DFT results

HSE06 gives niobium substituting for gallium in wurtzite GaN (charge 0, spin 1, about C3v symmetry, nucleus: Ga with 4 N at 1.93 to 1.96 Å, 3.32 Å from the atom with the most spin, mean of 3 alike) (remark: the isotropic part lacks core polarization) a ⁶⁹Ga A-tensor eigenvalue of least magnitude of 33.7 MHz, a ⁶⁹Ga principal hyperfine coupling constant (second largest in magnitude) of 33.9 MHz and a gallium-69 hyperfine parameter along the principal axis of strongest coupling of 38.3 MHz.